crystal  space group  method  G [GPa]  modulus of elasticity in tension [GPa]
Al3Se  #166  DFT (r2SCAN)  35  88
Sc5S2  #15  DFT (r2SCAN)  28  75
Li2Sr3Sc2O5S2  #139  DFT (r2SCAN)  50  125
NiVO4  #12  r2SCAN+U  59  148